With HSE06, we obtain for N substituting for C (5-fold site) in CsNaC2 [Pbcm] (1 in 16) (remark: doubtful: it includes the strain energy of another functional's geometry) an energy of substitution of -0.4 eV.
Calculations on Fe substituting for Cu (next to 6 Ag and 6 Cu) in Ag2Cu3 [P42/m] (1 in 18) with SevenNet-0 (machine-learned potential) yield an energy of substitution of 1.0 eV.
Calculations on a Cu substitutional on Rh in ZnRh2Ta [I4/mmm, tetragonal] (site fraction 1/16) with HSE06 yield an energy of substitution of 2.1 eV.
Calculations on a Mn substitutional on Cu in GaCuTi4N2 [P-6m2, hexagonal] (site fraction 1/4) with SevenNet-0 (machine-learned potential) yield an energy of substitution of 0.4 eV.
With HSE06, we obtain for an Ag substitutional on Hg (site 2 of 4) in Hg8STe7 [Fmm2, orthorhombic] (site fraction 1/16) an energy of substitution of 0.7 eV.
Calculations on Ge substituting for P (next to 1 Ga and 3 In) in In4GaP2As3 [P1] (1 in 6) with PBEsol (remark: doubtful) yield an energy of substitution of 1.2 eV.
With SevenNet-0 (machine-learned potential), we obtain for a Hf substitutional on Ti (site 1 of 3) in Ti5TaC4Si2 [P-3m1, trigonal] (site fraction 1/20) an energy of substitution of -0.1 eV.
With PET-OMat-S+D3(BJ) (machine-learned potential), we obtain for a Bi substitutional on Te (site 2 of 2) in Ga2InTeSe2 [P3m1, trigonal] (site fraction 1/8) an energy of substitution of 1.3 eV.
Calculations on a Sn substitutional on Al in AlY3N [Pm-3m, cubic] (site fraction 1/8) with r2SCAN yield an energy of substitution of -0.9 eV.
With WC, we obtain for a Se substitutional on P (next to 3 Al and 1 In) in Al2InP2Sb [Cm, monoclinic] (site fraction 1/12) (remark: doubtful: it includes the strain energy of another functional's geometry) an energy of substitution of 0.4 eV.
Calculations on a Cd substitutional on Zn in ZnMgS2 [Pmn21, orthorhombic] (site fraction 1/16) with r2SCAN yield an energy of substitution of 0.3 eV.
Calculations on Sn substituting for Al in Mg6ZnAl [P-6m2] (1 in 6) with LDA (remark: doubtful: it includes the strain energy of another functional's geometry) yield an energy of substitution of -0.4 eV.